Calculated properties

(11-20) Mn2NiAuSb2 surface (space group #160), slab thickness = 8.6 Å by PBEsol -> average distance from each atom to its closest neighbor 2.503 angstrom, extent of the slab's atomic coordinates along the surface normal 7.076 angstrom, minimum interatomic distance 2.378 angstrom
(110) ZrGeTe4 surface (space group #36), slab thickness = 7.7 Å by PBEsol -> average distance from each atom to its closest neighbor 2.711 angstrom, extent of the slab's atomic coordinates along the surface normal 7.401 angstrom, minimum interatomic distance 2.573 angstrom